Simulation summary

Within dielectric-dependent r2SCAN hybrid on r2SCAN geometries, Al-site V at an a-type TED in hexagonal AlN [P6$_3$mc, hexagonal] (Burgers vector 1/3⟨11-20⟩, line along [0001], glide plane (1-100), core structure: 4 ring, one defect per 10.0 Å of line) (remark: the same calculation in r2SCAN missed its lab check in Si; the clean core has a lower form, which was corrected for) is found to have a dislocation binding energy of the defect with charge 0, positive if attractive of 1.53 eV. Within DFT (PBEsol), randomly placed Ag atoms on W sites in W [Im-3m] (6.0 per 100 lattice sites) is found to have a d$_{min}$(Ag–Ag) of 2.69 Å, a shortest Ag–W distance of 2.73 Å and a d$_{min}$(W–W) of 2.61 Å. the aqueous species Ru(C$_2$H$_8$N$_2$)$_2$(H$_2$O)$_2$²⁺ (octahedral, singlet, ligand bound by 4 amine N; ligand, in any protonation state: ethylenediamine) was studied in B3LYP-D4/C-PCM with 12 explicit outer waters, where its avg. d(Ru–N_amine) equals 2.127 Å, its average ruthenium–water bond length equals 2.194 Å, its number of hydrogen bonds donated to outer-sphere water molecules equals 6 and its number of solute–outer water hydrogen bonds with the solute as acceptor equals 2. The (5 $\bar{1}$ 1) surface plane of cubic Pt [Fm$\bar{3}$m, cubic] (off-cut from (100), not reconstructed) was studied in r2SCAN+rVV10 on rescaled PBEsol geometries (remark: not checked against measurements), where its work function φ equals 5.69 eV. the gas-phase ion-pair formation e⁻ + SeCl(OSiMe3) → Se(OSiMe3)⁺ + Cl⁻ + e⁻ was studied in B2GP-PLYP-D3(BJ)//ωB97X-D3(BJ) (remark: not checked against measurements), where its thermodynamic threshold (T = 0 K) equals 7.04 eV. An O atom (bonded to 3 Ga; 3.84 Å from the defect) at interstitial H (charge -1; as H on metal; nearest metals In at 1.7 Å, Ga at 2.6 Å, In at 2.7 Å, Ga at 2.8 Å and Zn at 2.8 Å) in amorphous InGaZnO_x (In/Ga/Zn molar ratio 1/4/1) was studied in LAK on r2SCAN geometries (remark: such values missed their lab check; a learned potential made the glass; usually not the lowest form at this charge), where its electric quadrupole coupling constant C_Q of the O-17 nucleus equals 5.36 MHz. Within DD-PBE0 on r2SCAN geometries, an added Li atom in a-HfO$_2$ (charge: +1, configurational average over supercells) (remark: not checked against measurements; a learned potential made the glass; a lower path may be missing) is found to have a migration energy barrier to a distance of 10 Å, referenced to the lowest site of 1.99 eV. Within RPBE, tetragonal NbAl$_3$ [I4/mmm, tetragonal] (D022 lattice held at a constant hydrostatic tension of 2 GPa and strained in tension along [100], other stresses relaxed, stress and strain counted from the hydrostatically loaded state) (remark: past the first instability in r2SCAN) is found to have a true axial stress σ$_t$ under 15% tensile strain of 19.5 GPa, a true axial stress σ$_t$ under 15.6% tensile strain of 19.2 GPa, a true axial stress σ$_t$ under 16.2% tensile strain of 18.4 GPa and a true axial stress σ$_t$ under 17.5% tensile strain of 13.5 GPa. Within DD-PBE0 on HSE06 geometries, the In$_{Si}$–Co$_{i}$ complex in Si (charge 0, spin 1, about C3v symmetry, nucleus: Co with 9 Si at 2.46 to 2.80 Å and 1 In at 2.57 Å, part of the defect and with the most spin) (remark: not checked against measurements) is found to have an e²Qq/h (⁵⁹Co) of 16.4 MHz. Within binary-encounter-Bethe (BEB) theory on G0W0 levels//ωB97X-D3(BJ), gaseous MoCp2Cl2 (name: dichlorobis(cyclopentadienyl)molybdenum) (remark: not checked against measurements) is found to have a total EI cross section (50 eV) of 36.8 Å², a total EI cross section (70 eV) of 38.1 Å², a total EI cross section (100 eV) of 36.5 Å², a total EI cross section (200 eV) of 28.3 Å², a total EI cross section (500 eV) of 16.4 Å² and a total EI cross section (1000 eV) of 9.85 Å². The Te$_{P}$–V$_{P}$ complex in GaP (charge +1, spin 1/2, about C1 symmetry, nucleus: Ga with 3 P at 2.37 to 2.38 Å, with the most spin) was studied in DD-PBE0 on HSE06 geometries (remark: this charge is never the stable one), where its Voronoi spin population of the atom equals 0.366 electrons. Within RPBE//r2SCAN+rVV10, initially bare CoSi2(111), ending in a Si-Co-Si trilayer, after adsorbing 16.4 S per nm² (1.10 nm² cell) (remark: a rebuilt layer, which a real surface needn't reach) is found to have an electronic work function of 5.14 eV and a work function change relative to the unmodified surface of 0.09 eV.